Calculated properties

Within r2SCAN, Bi1 Cs2 F6 Li1 in #225 is found to have a V/N of 18 Å3/atom.